Simulation summary

H-terminated Si(001)-(2×1) under +1.5% biaxial strain, reaction H* + H* → H2(g) (recombinative desorption) at neighbouring atoms of two dimers in one row (Si-H and Si-H), lateral cell area of 2.44 nm²
functional: RPBE//r²SCAN+rVV10
remark: not checked against measurements
reaction energy (to the separated products): 2.07 eV
reaction energy (to the adsorbed products, before desorption): 2.10 eV
desorption energy of the gaseous product: -0.03 eV

Pca2₁ Hf₀.₅Zr₀.₅O₂ with 6.25% Al on cation sites, compensated by vacancies on 1.56% of O sites, ε = -3% (biaxial), (001) film, Hf₁₅Zr₁₅Al₂O₆₃ SQS supercell, uniform P reversal, oxygen moving across the cation planes via a Pbcm structure
functional: DFT (r2SCAN)
remark: the same calculation in r2SCAN+rVV10 missed its lab check; real films switch at far lower fields
intrinsic coercive field from the path's steepest slope (forward): 16.3 MV/cm
intrinsic coercive field from the path's steepest slope (backward): 12.0 MV/cm

pristine Cu(111), reaction C3H7Cl2Si* + H2O → C3H8Cl2Si + OH* at a full inhibitor layer of trichloro(propyl)silane (bound by Si(nPr)Cl3 → SiC3H7Cl2* + Cl*; 2.0 per nm²), slab cell with a surface area of 1.48 nm²
functional: r²SCAN+rVV10
lower bound on the transition state's imaginary frequency: 1053 cm-1
zero-point correction to the transition-state energy (relative to the separated reactants): -0.09 eV

WF₂Cl⁻ + Cl dissociation channel of electron attachment to an isolated WF₂Cl₂ molecule
functional: B2GP-PLYP-D3(BJ)//ωB97X-D3(BJ)
remark: not checked against measurements
thermochemical threshold energy at 0 K: 2.41 eV

MgO in Fm-3m, Co on Mg's site
functional: hybrid DFT (HSE06)
remark: this method missed its lab check on levels
zero phonon line (hole capture at charge -1): 5.10 eV
relaxation energy (hole capture at charge -1): 1.25 eV
mean phonon energy (hole capture at charge -1): 75 meV
lower bound on the Huang Rhys factor (hole capture at charge -1): 16.7
classical barrier to nonradiative capture (hole capture at charge -1): 2.95 eV
emission peak if radiative (hole capture at charge -1): 3.85 eV

low-density amorphous structure of InGaZnO₄ at 4.75 grams per cubic centimetre, In atom (bonded to 5 O; 3.50 Å from the defect) at an O vacancy holding one H (charge -1; as H on metal; the missing O was bonded to 1 In and 3 Zn; nearest metals Zn at 1.7 Å, In at 2.0 Å, Zn at 2.3 Å, Zn at 3.1 Å and Zn at 3.2 Å)
functional: DFT (r2SCAN)
remark: not checked against measurements; a learned potential made the glass; it may ionize in a larger cell; metals trap two of the electrons, and in HSE06 such forms are almost never as stable as charge +1; without the cell's charged background, about 0.2 eV higher per unit of positive charge; with the core hole its sign may differ
initial-state In 1s binding-energy shift (relative to its element's mean in the defect-free film): 0.37 eV
initial-state In 1s binding-energy shift (relative to the same atom without the defect): 0.20 eV

reaction Rh(Me-amd)(CO)2* → Rh(CO)2* + Me-amd* on Rh(111), Me-amd: N,N'-dimethylacetamidinate
functional: r²SCAN+rVV10//rev-vdW-DF2
remark: the same calculation in rev-vdW-DF2 missed its lab check; the slab's lower magnetic state isn't used
activation barrier from the adsorbed reactant: 0.30 eV
energy of the transition state relative to the gas-phase reactant: -3.93 eV

hexagonal wurtzite ZnO(0001) surface hydroxylated with 5.6 bridge-bonded OH per nm², reaction O-H* + O-GaEt2* → (O)2GaEt* + C2H6 (later ligand exchange; following O-H* + GaEt3 → O-GaEt2* + C2H6; the grafted Ga is bonded to one O and one OH of the surface), lateral cell area of 1.08 nm²
functional: r²SCAN+rVV10
remark: the polar slab has an unscreened field
zero-point correction to the activation barrier: -0.11 eV

amorphous multicomponent oxide with In, Ga and Zn cations in a mole ratio of 4:1:1, In atom (bonded to 6 O; 3.72 Å from the defect) at interstitial H (charge -1; as H on metal; nearest metals Zn at 1.7 Å, In at 2.3 Å, In at 2.4 Å, In at 2.5 Å and In at 3.0 Å)
functional: DFT (r2SCAN)
remark: such values missed their lab check, which had only other elements; a learned potential made the glass; usually not the lowest form at this charge; includes a lasting rearrangement of the glass; the sign means little, as η is near 1
quadrupole coupling C_Q of ¹¹⁵In: -105 MHz
field-gradient asymmetry η: 0.99

α-quartz SiO₂, Ga_Si defect, atoms exchanged with reservoirs of the pure elements
functional: r²SCAN with HSE06 band edges
remark: not converged with the cell's size; not checked against measurements
formation energy with Fermi level in mid gap: 3.98 eV
most stable charge with Fermi level in mid gap: -1 e

a free-standing (101) film of 6 cation layers cut from tetragonal (P42/nmc) HfO2, indexed on a 3.6 × 3.6 × 5.2 Å cell, bare, doped with 2 Gd for Hf and 1 O vacancy per 45 Å² cell, dopants in the middle layers
functional: r²SCAN on r²SCAN+rVV10 geometries
remark: not checked against measurements; the doped film is only metastable
solution energy (taking up bixbyite Gd2O3 and giving off monoclinic HfO2): -0.220 eV per Gd
magnitude of the change on doping in the vacuum-level step: 0.42 eV

Al₂O₃ on SiO₂ (both amorphous), O atom (bonded to 3 Al at 1.79 to 1.90 Å; 3.4 Å from the defect's centre; 3.8 Å into the amorphous Al2O3 from the interface) at an O vacancy (charge +2; 4.4 Å into the amorphous Al2O3 from the interface) in a stack
functional: HSE06 ΔSCF
remark: atoms' shifts narrowly missed their lab check; one small model of the interface; includes a wider rearrangement of the stack
core-level O 1s binding-energy shift (relative to the mean line inside the amorphous Al2O3 without the defect): 1.18 eV

cubic Sc2O3 in Ia-3, F on O's site, charge -1, atom: O with 4 Sc at 2.02 to 2.10 Å, 4.3 Å from the defect
functional: HSE06 ΔSCF on r²SCAN geometries
remark: such values missed their lab check
core-level O 1s binding-energy shift (relative to the perfect crystal): -0.48 eV

hydrogenated amorphous carbon (a-C:H) with 36% H (modelled as C96H54), one triplet O2 molecule, at one cell's bottleneck, in a ring of 21 C atoms, centred 1.44 Å from the nearest atom of the undisturbed glass, closest contact O to H 1.94 Å
functional: r²SCAN+rVV10
remark: the glass is a bond-switching model; the search can miss sites where the gas takes an electron or reacts
length of the hop over the barrier: 5.3 Å
largest net move of an atom of the glass in the hop over the barrier: 0.4 Å
barrier of that single hop from its shallower side (at coarser settings): 0.94 eV
barrier of that single hop from its deeper side (at coarser settings): 1.31 eV

the gas-phase reaction W((CH3)3CN)2(N(CH3)2)2 → W(CH3C(CH3)N)((CH3)3CN)(N(CH3)2)2 + CH3
functional: PBE0-D3(BJ)
remark: not checked against measurements
reaction enthalpy at 298 K: 280.4 kJ/mol
reaction entropy at 298 K and 1 bar: 193 J/(mol K)

rutile-type TiO₂ with 2 substitutional La on the Ti sublattice and 1 vacancy on the O sublattice per 12-formula-unit cell, minimum-energy configuration among those examined, no residual stress, sp. gr. P1, rutile parent-cell axes (a ≤ b)
functional: DFT-PBEsol
remark: the same calculation in PBEsol on the r2SCAN+rVV10 structure missed its lab check; the rutile cell is probably only metastable; the rutile cell is partly reconstructed; the rutile cell can't hold a distortion that may lower it
optical permittivity along a: 5.81
optical permittivity along b: 6.14
optical permittivity along c: 6.34

*CH₂N → *CH₂ + *N on Al₃Ta(110) (Al-terminated)
functional: r²SCAN+rVV10//rev-vdW-DF2
remark: the same calculation in rev-vdW-DF2 missed its lab check
activation barrier from the adsorbed reactant: 1.27 eV

reactant complex of the gas-phase reaction MoH2Cp2 + B(OH)(OSiH3)2 → MoH(OB(OSiH3)2)Cp2 + H2, singlet; second reactant: a molecular model of boron's hydroxyl; surface modeled: silica
functional: PW6B95-D3(BJ)//ωB97X-D3(BJ)
remark: not checked against measurements
enthalpy at 298 K relative to the separated reactants: -34.9 kJ/mol

AlH(N(CH3)2)2 adsorbed on Al-terminated RuAl(100)
functional: rev-vdW-DF2
shortest bond from adsorbate Al to surface Al: 2.51 Å
shortest bond from adsorbate Al to surface Ru: 2.52 Å
shortest bond from adsorbate N to surface Al: 2.11 Å
shortest bond from adsorbate H to surface Al: 1.80 Å
Al-N bond length within the adsorbate: 1.94 Å
longest C-N bond length within the adsorbate: 1.48 Å

Mo_i in amorphous Ga₂O₃, q = +5, average of the lowest-energy sites of the cells
functional: DFT (r2SCAN)
remark: this method missed its lab check; a learned potential made the glass
distance from Mo to its nearest atom: 1.79 Å

B2* ⟶ 2 B* on Al₃Ti(110) with Al termination
functional: RPBE//rev-vdW-DF2
remark: not checked against measurements; the surface itself rearranges
reaction energy (each species adsorbed separately): 2.05 eV

Ni(CH₂CHCH₂)₂ + Si₂H₆ → NiH(CH₂CHCH₂) + CH₂CHCH₂SiH₂SiH₃ TS (ligand exchange, gas phase), via the spin-singlet route
functional: ωB97X-D3(BJ)
magnitude of the imaginary frequency: 135 cm-1
Ni-Si distance (additional bond between the two reactants): 2.34 Å
Ni-Si Mayer bond order (additional bond between the two reactants): 0.43
total Hirshfeld charge on the first reactant's atoms: 0.12 e

4H-SiC(0001), with one H on each top Si atom, after adsorbing 4.1 H per nm², reaction 1/2 H2(g) → H(surface), A = 0.98 nm² per surface cell
functional: rev-vdW-DF2//r²SCAN+rVV10
remark: r2SCAN+rVV10 missed its lab check on metals; a rebuilt layer, which a real surface needn't reach; on the hexagonally stacked one of this polytype's two terraces
mean reaction energy (from zero up to this coverage): 0.45 eV
mean reaction energy (from 2.0 per nm² up to this coverage): 0.22 eV

bare Mo(110) surface, C atom (in C2H5; bonded to 3 H and C, and to Mo of the surface) of reacted EtI (split into C2H5 (on Mo) and I (on Mo)), θ = 0.89 nm⁻²
functional: PBEsol ΔSCF on r²SCAN+rVV10 geometries
remark: not checked against measurements; other products may be lower
core-level C 1s binding-energy shift (relative to C bonded to 3 H and C in gaseous EtI, after adding the adsorbate-free surface's work function): -1.17 eV

isolated Be⁰–Ar⁰ atom pair, lowest electronic state found, unrestricted calculation
functional: scalar-relativistic MP2
remark: unlike r2SCAN's
net number of unpaired spins (0.7 Å apart): 0.00

ZnO (P63mc) with Al on 6.25% of the Zn sites (2.6×10²¹ cm⁻³), periodic array of neutral dopants, at the undoped r2SCAN lattice, no spin-orbit coupling
functional: LAK on r²SCAN geometries
remark: not checked against measurements
shift of the valence band edge on doping (aligned at the host's cores): -0.040 eV
spectral weight kept by the valence band edge: 75 %
share of the valence band edge on Al: 0.1 %
shift of the conduction band edge on doping (aligned at the host's cores): -0.106 eV
spectral weight kept by the conduction band edge: 99 %
share of the conduction band edge on Al: 2.5 %

gas-phase electron-impact dissociative ionization e + CoCl(NH₂) → Co(NH₂)⁺ + Cl + 2e
functional: r²SCAN-D4//ωB97X-D3(BJ)
remark: not checked against measurements; an electronic state is unsure
thermochemical threshold energy at 0 K: 11.85 eV

MoBr₄ bound to the silicon-terminated (101̄1) face of hexagonal-phase MoSi₂
functional: detailed balance with unit sticking on rev-vdW-DF2
remark: this method missed its lab check on binding energies; the surface itself rearranges
log10 of the desorption rate constant in s⁻¹ (200 °C): -15.4
log10 of the desorption rate constant in s⁻¹ (300 °C): -9.5
log10 of the desorption rate constant in s⁻¹ (400 °C): -5.3

Mg/Zr co-doped zinc-blende GaN (12.5% Mg and 12.5% Zr, as fractions of cation sites), zero pressure, one Ga₃₆Mg₆Zr₆N₄₈ SQS
functional: r²SCAN+rVV10
remark: not checked against measurements
energy relative to the wurtzite phase: 19.6 meV per formula unit

vdW stack of 4 MoSe₂ monolayers in AbA/CaC/AbA/BcB registry, anion positions in capital letters, lowest atomic plane first
functional: DFT (LDA)
remark: not checked against measurements; the LDA lacks long-range dispersion
interlayer binding energy (per interface): 12.89 meV/Å²

amorphous GaZnO_x (Ga/Zn = 1/2), Zn atom (bonded to 4 O; 3.34 Å from the defect) at an O vacancy holding one H (charge -1; as H on metal; the missing O was bonded to 2 Ga and 1 Zn; nearest metals Zn at 1.6 Å, Ga at 1.8 Å, Zn at 3.0 Å, Ga at 3.2 Å and Zn at 3.3 Å)
functional: DFT (r2SCAN)
remark: such values missed their lab check; a learned potential made the glass; metals trap two of the electrons, and in HSE06 such forms are almost never as stable as charge +1
quadrupole coupling C_Q of ⁶⁷Zn: -18.2 MHz
field-gradient asymmetry η: 0.51

removal of one chlorine atom from an isolated ScCl₂(SH) molecule to leave ScCl(SH)
functional: r²SCAN-D4//ωB97X-D3(BJ)
remark: not checked against measurements
bond dissociation energy at 0 K: 5.28 eV